DFT results

According to PBEsol, a substitutional Ge impurity at the Al site in hexagonal Zr$_{5}$Al$_{3}$N (P6$_{3}$/mcm) (1 in 12) has a density of electronic states g(E) within roughly 0.4 eV on either side of the Fermi level of 0.691 states/eV per atom. At the rigid-ion Morse (force field) level, Ba3SrCa2O6 (P-62m) shows a cell volume per atom of 17.5 Å3/atom. According to optB88-vdW, Sc3MnAl3Si2 (P31m) (remark: not the ground state) has a density of electronic states g(E) within roughly 0.4 eV on either side of the Fermi level of 0.526 states/eV per atom, a spin polarization near E$_{F}$ of -45.05 % and a largest local spin magnetic moment μ$_{spin}$ of 1.660 μB. At the r2SCAN level, the (110) surface plane of cubic YScIrZn (F$\bar{4}$3m) (7.1 Å film) shows a mean nearest-neighbour (NN) spacing of 2.825 angstrom, a film thickness t from the outermost nuclear positions of 5.067 angstrom and a shortest nearest-neighbor distance of 2.687 angstrom.